Compound, Symmetry, System, Method, Result
rhombohedral Cu2NiSr(10-10) surface, "R-3m, No. 166", 7.1 Å film, r²SCAN+rVV10, surface energy 1.53 J/m2
tetragonal F2OSb2Sr2Zr2(100) surface, "I4/mmm, No. 139", 8.6 Å film, SOGGA, work function 2.23 eV